Calculated properties

compound	case	theory	remark	result
reaction TiCpCl3* → TiCpCl2* + Cl* on Si-terminated C54-TiSi2(111)	-	optB88-vdW//rev-vdW-DF2	the same calculation in rev-vdW-DF2 missed its lab check	E$_{TS}$ − E$_{IS}$, with the adsorbed reactant as initial state 0.53 eV; E$_{a}$,app (from the gas-phase reactant) -0.19 eV
MoO$_{2}$Br$_{2}$_ads → MoO$_{2}$Br_ads + Br_ads on silicon-terminated tetragonal MoSi$_{2}$(112)	-	rev-vdW-DF2	this method missed its lab check	E$_{TS}$ − E$_{IS}$, with the adsorbed reactant as initial state 0.11 eV; E$_{a}$,app (from the gas-phase reactant) -2.93 eV
dissociation of adsorbed HCOOH into adsorbed CHOH and O on Mo(110)	-	RPBE//rev-vdW-DF2	-	E$_{TS}$ − E$_{IS}$, with the adsorbed reactant as initial state 0.39 eV; E$_{a}$,app (from the gas-phase reactant) -0.28 eV
dissociation of adsorbed CH$_{3}$C(CH$_{2}$)CHC(CH$_{3}$)CH$_{2}$O into adsorbed CH$_{3}$C(CH)CHC(CH$_{3}$)CH$_{2}$O and H on Ru(10$\bar{1}$1)	-	optB88-vdW//rev-vdW-DF2	the same calculation in rev-vdW-DF2 missed its lab check	E$_{TS}$ − E$_{IS}$, with the adsorbed reactant as initial state 0.41 eV
SiBrCl(ads) → SiCl(ads) + Br(ads) on TiSi(210) (Si termination, b < c < a setting)	-	optB88-vdW//rev-vdW-DF2	the same calculation in rev-vdW-DF2 missed its lab check	E$_{TS}$ − E$_{IS}$, with the adsorbed reactant as initial state 0.08 eV
splitting of surface-bound Al(CH$_{3}$CH(CH$_{2}$)CH$_{3}$)2(Me-amd) into the adsorbates Al(CH$_{3}$CH(CH$_{2}$)CH$_{3}$)2 and Me-amd on CoAl(110) terminated by a mixed Al–Co layer	Me-amd: N,N'-dimethylacetamidinate	optB88-vdW//rev-vdW-DF2	the same calculation in rev-vdW-DF2 missed its lab check; the program warned about an electronic state	E$_{TS}$ − E$_{IS}$, with the adsorbed reactant as initial state 0.13 eV
dissociation of adsorbed CF$_{2}$O into adsorbed CF$_{2}$ and O on Rh(211)	-	rev-vdW-DF2	this method missed its lab check	E$_{TS}$ − E$_{IS}$, with the adsorbed reactant as initial state 0.87 eV; E$_{a}$,app (from the gas-phase reactant) 0.00 eV
dissociation of Ru(CH$_{3}$C(O)CC(CH$_{3}$)O)* into Ru* and CH$_{3}$C(O)CC(CH$_{3}$)O* on Al-terminated RuAl(100)	-	optB88-vdW//rev-vdW-DF2	the same calculation in rev-vdW-DF2 missed its lab check	E$_{TS}$ − E$_{IS}$, with the adsorbed reactant as initial state 0.72 eV